Calculated properties

Br6 Cs1 Gd1 Na2 [R3, rhombohedral] was studied in r2SCAN+rVV10, where its J_s equals 0.24 T.
Within r2SCAN+U, Br2 Cl4 In2 U1 [C2/m, monoclinic] is found to have a J_s of 0.074 T.
B4 Fe5 Zr2 [Fmmm, orthorhombic] was studied in DFT (r2SCAN), where its J_s equals 0.40 T and its degree of spin polarisation at the Fermi energy equals 3 %.
Within DFT (r2SCAN), C1 Ge2 Mn2 Sc1 Y1 [Cm, monoclinic] is found to have a J_s of 0.007 T and a degree of spin polarisation at the Fermi energy of 6 %.
Mo1 O4 Sn1 [Cmmm, orthorhombic] was studied in DFT (r2SCAN), where its J_s equals 0.33 T and its degree of spin polarisation at the Fermi energy equals 100 %.
Al1 Ni5 Pt6 [C2/m, monoclinic] was studied in DFT (r2SCAN), where its J_s equals 0.44 T and its degree of spin polarisation at the Fermi energy equals -55 %.
Within DFT (r2SCAN), K3 Np1 O4 [P2/c, monoclinic] is found to have a J_s of 0.16 T.
Within r2SCAN+U, Li2CaNpBr8 [P-1] is found to have a J_s of 0.090 T.
Within r2SCAN+rVV10, Br6 K3 Pa1 [P21/c, monoclinic] is found to have a J_s of 0.065 T.
Mn2 O8 Sr3 Yb1 [Amm2, orthorhombic] was studied in r2SCAN+U, where its J_s equals 0.39 T and its degree of spin polarisation at the Fermi energy equals 100 %.
Within r2SCAN+U, Cr4O7 [P-1] is found to have a J_s of 1.09 T and a degree of spin polarisation at the Fermi energy of 100 %.
Ni10 Sc1 Y1 [Pmmm, orthorhombic] was studied in DFT (r2SCAN), where its J_s equals 0.29 T and its degree of spin polarisation at the Fermi energy equals -51 %.
Within r2SCAN+U+rVV10, Br8 Cs1 Mn1 Tl2 [P2/m, monoclinic] is found to have a J_s of 0.097 T and a degree of spin polarisation at the Fermi energy of 79 %.
Within r2SCAN+rVV10, Br6 Np1 Tl2 [P-31m, trigonal] is found to have a J_s of 0.10 T.
Co5 Sc6 Zn1 [Immm, orthorhombic] was studied in DFT (r2SCAN), where its J_s equals 0.15 T and its degree of spin polarisation at the Fermi energy equals 25 %.
O8 Pu1 Se2 Sr1 [P-1, triclinic] was studied in DFT (r2SCAN), where its J_s equals 0.12 T.